Calculated properties

compound & symmetry & theory & result \\
\hline
Tl3PaPu2Se6 & C2/m & r2SCAN+rVV10 & net magnetization 1.00 Bohr magnetons per atom \\
IrAgZn$_{6}$ & Pmm2, #25 & r2SCAN & Bader partial charge averaged over Ir sites -1.13 e; Bader partial charge averaged over Ag sites -0.39 e; Bader partial charge averaged over Zn sites 0.25 e \\
Cs2Sr2IrO6 & C2/m & r2SCAN & CBM effective mass 7.20 m₀ \\
Zn$_{4}$Al$_{3}$ & P-1, #2 & r2SCAN & shear modulus μ 29.9 GPa; E-modulus 80.5 GPa; Poisson's ratio 0.35; ρ 5.34 g/cm³; hydrostatic bulk modulus 88.4 GPa; universal anisotropic index 3.0 \\
Ba$_{3}$Ag$_{2}$Zn$_{9}$ & Immm, #71 & r2SCAN & volume per atom 23.3 Å³/atom \\
AgAlBr2Cl2 & P1 & r2SCAN+rVV10 & main component V$_{zz}$ of the EFG tensor at Ag 1.03 ×10²¹ V/m²; Ag-site field-gradient asymmetry parameter 0.50; main component V$_{zz}$ of the EFG tensor at Al 0.52 ×10²¹ V/m²; Al-site field-gradient asymmetry parameter 0.41; magnitude of C$_{Q}$(Al) 1.83 MHz; Al NQR frequency ν$_{NQR}$ (highest line) 0.531 MHz \\
La$_{4}$PtO$_{7}$ & C2/m, #12 & r2SCAN & formation energy from the elements -3.19 eV atom⁻¹ \\
Hf$_{2}$TiNiRh$_{2}$Al$_{3}$ & Amm2, #38 & r2SCAN & single-crystal elastic constant C44 73.1 GPa; single-crystal elastic constant C55 96.1 GPa; single-crystal elastic constant C66 101 GPa \\
La4RhPt3 & Pmm2 & r2SCAN & imaginary dielectric function ε$_{2}$ (interband only) at 3 eV 15; imaginary dielectric function ε$_{2}$ (interband only) at 5 eV 8.6 \\
Ho$_{5}$Ni$_{2}$Sb & I4/mcm, #140 & r2SCAN & Ni–Ni nearest-neighbor distance 2.81 angstrom; nearest-neighbour Ho–Ni distance 2.82 angstrom; nearest-neighbour Ho–Sb distance 3.23 angstrom \\
ordered CaPd$_{2}$Ga$_{0.5}$Al$_{1.5}$ & P-4m2, #115 & r2SCAN & free-carrier plasma energy without interband screening 5.33 eV; lowest of the three principal unscreened plasma energies 4.05 eV; first (lowest) plasmon energy 11.42 eV; negative of the ratio of the real to the imaginary part of the permittivity at 633 nm 1.3; absorptance averaged over the solar spectrum in the opaque limit 25 %; T$_{vis}$ of a 10 nm film 37 % \\
SrAl(PO4)2 & P-3m1 & r2SCAN & R(450 nm) 2 %; R(550 nm) 3 %; R(633 nm) 3 %; R(650 nm) 3 % \\
Ac$_{5}$Bi$_{2}$O$_{10}$Cl & C2/m, #12 & r2SCAN & electron effective mass m$_{e}$* at 15° from the (001) normal 1.2 m₀; electron effective mass along b 1.3 m₀; electron effective mass along a direction 15° from [100] 5.2 m₀ \\
Pd$_{6}$Ge$_{2}$As & P-62m, #189 & r2SCAN & main component V$_{zz}$ of the EFG tensor at Ge 8.30 ×10²¹ V/m²; Ge-site field-gradient asymmetry parameter 0.00; magnitude of C$_{Q}$(Ge) 39.4 MHz; Ge NQR frequency ν$_{NQR}$ (highest line) 6.56 MHz; main component V$_{zz}$ of the EFG tensor at As -1.25 ×10²¹ V/m²; As-site field-gradient asymmetry parameter 0.00 \\
Cs$_{3}$Mn$_{2}$Br$_{2}$Cl$_{5}$ & I4/mmm, #139 & r2SCAN+U+rVV10 & Bader partial charge averaged over Cs sites 0.85 e; Bader partial charge averaged over Mn sites 1.45 e; Bader partial charge averaged over Br sites -0.77 e; Bader partial charge averaged over Cl sites -0.78 e \\
La$_{2}$Au$_{3}$Sn & Pmm2, #25 & r2SCAN & average volume of lanthanum atoms by Bader partitioning 22.1 Å³; average volume of gold atoms by Bader partitioning 26.6 Å³; average volume of tin atoms by Bader partitioning 27.1 Å³ \\
Ca$_{2}$CrTaO$_{6}$ & C2/m, #12 & r2SCAN+U & spacing between the uppermost valence band and the next one of like spin 0.17 eV \\
Ag6Ga & R-3 & r2SCAN & bulk resistivity times mean free path along the axis where the product is largest 11.1 ×10⁻¹⁶ Ω m² \\
Ra$_{3}$Ir$_{2}$H$_{12}$ & P-3m1, #164 & r2SCAN & volume per atom 14.7 Å³/atom \\
KCa$_{2}$ReN$_{4}$ & Pmn2$_{1}$, #31 & r2SCAN shifted to the HSE06 gap & direct-transition absorption onset at α = 1 × 10⁴ cm⁻¹ 4.11 eV; calculated absorption onset energy minus bandgap 0.14 eV; direct-transition absorption onset at α = 10 × 10⁴ cm⁻¹ 4.15 eV; α$_{direct}$ at λ = 589 nm 0.00 per μm; η$_{max}$ of an ideal 0.5 μm thick solar cell (direct transitions only) 0.0 % \\
Ra2LaBiO6 & R-3 & r2SCAN & in-plane (ab) hole effective mass 3.5 m₀; hole effective mass along c 3.7 m₀ \\
C$_{22}$H$_{20}$CoN$_{6}$O$_{10}$ & P-1, #2 & r2SCAN+rVV10 & VB effective density of states at 300 K 6.1e+20 per cm³; spacing between the uppermost valence band and the next one of like spin 0.00 eV; absolute VBM↑–VBM↓ separation 0.52 eV \\
GdAl22O34 & P-1 & r2SCAN & Bader partial charge averaged over Gd sites 1.65 e; Bader partial charge averaged over Al sites 2.58 e; Bader partial charge averaged over O sites -1.72 e \\
Rb$_{3}$Eu(PO$_{4}$)$_{2}$ & P-3m1, #164 & r2SCAN & formation energy from the elements -2.66 eV atom⁻¹ \\